DFT results

At the the Bethe-Salpeter equation (on r2SCAN's bands) level, Cs3RhClF5 (C2/m) shows an exciton singlet–triplet splitting of 583.8 meV, a lowest singlet exciton binding energy from the Bethe–Salpeter equation of 3.821 eV and an energy of the first non-dark singlet exciton relative to the lowest singlet of 3109 meV.
According to the Bethe-Salpeter equation (on r2SCAN's bands), HfNaRbO3 (Cmcm) has an exciton singlet–triplet splitting of 79.9 meV and a lowest singlet exciton binding energy from the Bethe–Salpeter equation of 0.758 eV.